Simulation summary

At the r2SCAN+rVV10 level, triclinic Sb₃(AsN₂)(N₃)₈ in P1̄ shows a formation enthalpy of 0.60 eV/atom.
At the DFT (PBEsol) level, rhombohedral YHf₆N₉ in R3̄ shows a theoretical band-gap energy of 1.49 eV.
At the r2SCAN meta-GGA level, the (100) surface of TlLaCu6Al8O24 in Pm-3 shows a surface energy of 1.60 J/m2.
At the r2SCAN+rVV10 level, rhombohedral RbY₂₁Ni₁₄Si₁₄Cl₁₄ in R3̄ shows a rigidity modulus of 16 GPa and a tensile modulus of 38 GPa.
At the r2SCAN, with faces that a learned potential relaxed and DFT didn't level, monoclinic Tl₂NbV₅O₁₆ in P2₁/m shows an E_form of a 5 nm particle from MLFF-relaxed slabs not re-relaxed in DFT of -2.333 eV/atom.
At the r2SCAN meta-GGA level, Nb10Ge7 in P-31m shows a density of 8.39 g cm⁻³, an energy above the convex hull of competing phases of 8 meV/atom, an atomisation energy per atom of 5.90 eV/atom and a D(EF) of 0.57 per eV per atom.
According to r2SCAN+U, tetragonal Al₂WO₆ in P4₂/mnm has a rigidity modulus of 146 GPa and a tensile modulus of 364 GPa.
At the r2SCAN meta-GGA level, Li2SnO3 in C2/c shows a theoretical direct band gap of 3.60 eV.
At the r2SCAN meta-GGA level, Sc4As3Se in P-6m2 shows a density of 4.84 g cm⁻³, an energy above the convex hull of competing phases of 38 meV/atom, an atomisation energy per atom of 5.07 eV/atom and a D(EF) of 0.37 per eV per atom.
According to r2SCAN meta-GGA, trigonal Ti₅Os₄ in P3̄m1 has a rigidity modulus of 131 GPa and a tensile modulus of 332 GPa.
At the r2SCAN+rVV10 level, rhombohedral AgIrS₂ in R3̄m shows a B0 of 113 GPa.
According to r2SCAN+rVV10, orthorhombic Tl₂Cu₂SnSe₄ in Ibam has a B0 of 35 GPa.
At the r2SCAN+U level, orthorhombic NiNb₂O₆ in Pbcn shows a density of 5.61 g cm⁻³ and an energy above the convex hull of competing phases of -41 meV/atom.
According to r2SCAN meta-GGA, BaPd4Si4 in I4/m has a magnetization M of 0.00 μ_B/atom.
At the r2SCAN+rVV10 level, BeAs2O6 in C2/c shows a formation enthalpy of -1.62 eV/atom.
According to r2SCAN meta-GGA, SrLaSc3RuSn2 in Pnma has a magnetization M of 0.00 μ_B/atom.
According to r2SCAN+rVV10, γ′-V2O5 in Pnma has a density of 3.29 g cm⁻³, an energy above the convex hull of competing phases of 28 meV/atom and an atomisation energy per atom of 5.92 eV/atom. In the lab, V2O5 (Pmmn) shows a cohesive energy of 5.6292 eV per atom (0 K). In the lab, V2O5 (orthorhombic, Pmmn) shows a density of 3.36 g/cm³.
According to HSE06 hybrid DFT, orthorhombic ordered PbZr₀.₄Ti₀.₆O₃ in Pmm2 has a volume per atom of 13.8 A^3/atom.
At the r2SCAN meta-GGA level, rhombohedral Lu₁₅In₄ZrN₂₀ in R3m shows a volume per atom of 13.1 A^3/atom.
At the r2SCAN+U level, monoclinic Y₂NiHfO₆ in P2₁/c shows a formation enthalpy of -3.37 eV/atom.
According to r2SCAN meta-GGA, orthorhombic CsRbCa₂HfNb₂O₁₀ in Pmc2₁ has a B0 of 69 GPa.
At the r2SCAN+rVV10 level, orthorhombic Ta₂Mn₂SiP in Pmc2₁ shows a volume per atom of 13.5 A^3/atom.
According to r2SCAN meta-GGA, tetragonal Ca₇Cu₈MgN₈ in I4̄m2 has a magnetization M of 0.00 μ_B/atom.
According to r2SCAN0, monoclinic LiSr₁₅(O₂)₁₆ in C2 has a theoretical band-gap energy of 2.91 eV.
According to r2SCAN meta-GGA, Bi3NbO7 in C2221 has a volume per atom of 14.9 A^3/atom.
At the r2SCAN meta-GGA level, monoclinic Y₄Zr₅W₂C₈ in P2/m shows a rigidity modulus of 99 GPa and a tensile modulus of 241 GPa.
At the HSE06 hybrid DFT level, trigonal CaCdF₄ in P3̄m1 shows a theoretical direct band gap of 6.19 eV and a theoretical band gap including spin-orbit coupling of 5.76 eV.
According to r2SCAN meta-GGA, hexagonal Ta₂NiAl₃ in P6₃/mmc has a current spin polarization (I_maj − I_min)/(I_maj + I_min) of 0.00 %, a minimum plasma frequency over all directions of 2.32 eV, a largest principal plasma frequency of 4.11 eV, a resistivity × mean free path (ρλ) of 23.4 10⁻¹⁶ Ω m², a ρλ figure of merit along the optimum axis of 13.2 10⁻¹⁶ Ω m² and a product of bulk resistivity and mean free path along the least favourable axis of 37.8 10⁻¹⁶ Ω m².
According to r2SCAN+rVV10, trigonal Ag₃SiTe₃ in P3̄ has a theoretical band-gap energy of 0.81 eV.
At the r2SCAN meta-GGA level, the (211) surface plane of orthorhombic SrLaRu₂O₆ in Pmn2₁ shows a surface energy of 1.37 J/m2.
At the HSE06 hybrid DFT level, tetragonal GeS₂ in I4̄2d shows a theoretical band-gap energy of 3.79 eV. Experimentally, GeS2 (phase not stated) has a band gap of 3.4 eV.
At the r2SCAN meta-GGA level, La6MoO12 in R-3 shows a B0 of 130 GPa.